{"formula": "TaWB2", "sg": "C2/m", "xc": "r2SCAN meta-GGA", "net magnetic moment μ [μB/atom]": 0.00}
{"formula": "Gd2Si2O7", "sg": "C2/m", "xc": "r2SCAN meta-GGA", "D_calc [g/cc]": 5.42, "decomposition energy (negative if stable) [meV per atom]": 9, "atomization energy per atom [eV per atom]": 6.80, "lab value": "Gd2Si2O7 (phase not stated): density = 5.34 g/cm³"}
{"formula": "MgCr2Pt9", "sg": "P4/mmm", "xc": "r2SCAN meta-GGA", "largest atomic magnetic moment [Bohr magnetons]": 3.08, "magnetisation μ_0M [T]": 0.00, "absolute spin polarisation at the Fermi level [%]": 0.00, "energy by which FM order is favored over the best competing order [meV per magnetic atom]": -8}
{"formula": "Zr4ON3", "sg": "Pm-3m", "xc": "r2SCAN meta-GGA", "volume per atom [Å³ per atom]": 12.0}
{"formula": "Ti8Ta4Sn5C8", "sg": "P-6m2", "case": "(0001) surface", "xc": "r2SCAN meta-GGA", "work function Φ [eV]": 5.03}
{"formula": "Ga5Cr(BO3)6", "sg": "P-1", "xc": "r2SCAN meta-GGA", "remark": "the magnetic order is undecided", "largest atomic magnetic moment [Bohr magnetons]": 2.46, "magnetisation μ_0M [T]": 0.14, "energy by which FM order is favored over the best competing order [meV per magnetic atom]": 0.0}
{"formula": "Sr4YCuFe3O11", "sg": "I4mm", "xc": "r2SCAN meta-GGA", "largest atomic magnetic moment [Bohr magnetons]": 3.58, "magnetisation μ_0M [T]": 0.00, "energy by which FM order is favored over the best competing order [meV per magnetic atom]": -187}
{"formula": "KBa31Ti7PN32", "sg": "P1", "xc": "r2SCANh", "net magnetic moment μ [μB/atom]": 0.00}
{"formula": "Y8W11O46", "sg": "P2", "xc": "r2SCAN+U", "formation energy from the elements [eV per atom]": -2.74}
{"formula": "BeZnAsI", "sg": "P3m1", "xc": "r2SCAN+rVV10", "G [GPa]": 14, "elastic modulus (E) [GPa]": 38}
{"formula": "NiCuZnAl", "sg": "F-43m", "xc": "r2SCAN meta-GGA", "volume per atom [Å³ per atom]": 12.1}
{"formula": "magnesium aluminium oxide (MgAl2O4)", "sg": "Pmma", "case": "element: Al, hole: whole", "xc": "r2SCAN, with a whole hole", "first-inflection energy of the aluminum K absorption edge with a full 1s core hole [eV]": 1564.8, "energy of the first absorption maximum at the aluminum K edge in the full-core-hole (FCH) approximation [eV]": 1566.2, "σ_abs at the first Al K-edge XAS peak (FCH) [Mb]": 0.236, "photon energy of the most intense Al 1s NEXAFS resonance with a full core hole [eV]": 1570.4}
{"formula": "Pd38Zn6As", "sg": "Amm2", "xc": "DFT-LDA", "formation energy from the elements [eV per atom]": -0.19}
{"formula": "Y2PdGa", "sg": "Imma", "xc": "r2SCAN meta-GGA", "G [GPa]": 31, "elastic modulus (E) [GPa]": 83}
{"formula": "GaWO4F", "sg": "C2/c", "xc": "r2SCAN meta-GGA", "computed bandgap [eV]": 4.39}
{"formula": "Mo4GaC3", "sg": "P63/mmc", "xc": "r2SCAN meta-GGA", "formation energy from the elements [eV per atom]": 0.00}